Simulation summary

Compound & Symmetry & Case & measured & Functional & Remark & Result \\
\hline
AgMg$_{2}$GaSe$_{4}$ & #31 & ε$_{biax}$ = +3.6% in the (010) plane & - & DFT (PBEsol) & - & mean atomic volume 26.1 Å³ per atom \\
Rh$_{2}$Al$_{5}$ & #194 & - & a = 7.893, c = 7.854 Å (D8_11) & DFT (PBEsol) & - & lattice constant a 7.879 angstrom; c-axis length 7.829 angstrom; ρ 5.378 g/cm3; nearest-neighbor distance averaged over all atoms 2.461 angstrom; min. Al–1NN distance 2.435 angstrom; maximum first-shell bond length around aluminum 3.071 angstrom \\
GaYN2 & P3m1 & - & - & DFT (PBE) & - & C$_{33}$ 169.4 GPa; C$_{44}$ 32.77 GPa; ν (Hill average) 0.355; longitudinal wave velocity of the polycrystalline aggregate 5.783 km/s; aggregate shear-wave velocity V$_{S}$ 2.744 km/s; Debye temperature from elastic constants 370.5 K \\
In4Ga2P3Sb3 & P3m1 & - & - & DFT (PBE) & - & formation enthalpy -0.18 eV per atom \\
NbTaC2 & P4/mmm & - & - & DFT (PBEsol) & - & ρ 11.28 g/cm3; nearest-neighbor distance averaged over all atoms 2.216 angstrom; lattice constant a 3.146 angstrom; c-axis length 4.431 angstrom; average Nb-site bond length (6 nearest neighbors) 2.222 angstrom \\
As & - & 2D sheet & - & PBE+D3 & doubtful: it relaxed to a cell whose proportions differ from the given one's by over 8% & conduction band minimum below the vacuum level 3.84 eV \\
BaCaMn$_{2}$O$_{6}$ & #123 & ε$_{biax}$ = +0.5% in the (001) plane & - & PET-OMat-S (machine-learned potential) & not the ground state & mean atomic volume 12.0 Å³ per atom \\
ordered Ge$_{0.7}$Si$_{0.3}$ & #160 & external pressure of 2 GPa & - & DFT-LDA & - & hole effective mass m$_{h}$* harmonically averaged over directions 0.128 m0 \\